Calculated properties

With r2SCAN+SOC, we obtain for monoclinic VSn2Se4Te2 in C2/m (remark: not the ground state) a net spin moment of 0.2 μB/atom.
With DFT (LDA), we obtain for trigonal Ba2CoZnO2Se2 in P3m1 (remark: not the ground state) a net spin moment of 0.4 μB/atom.
Calculations on rhombohedral AlVCl6 in R-3 with PBEsol+SOC yield a net spin moment of 0.2 μB/atom.
With DFT-PBEsol, we obtain for K2NiF4-type Sr2VO4 (+2.4% equibiaxial strain in (100)) a net spin moment of 0.1 μB/atom.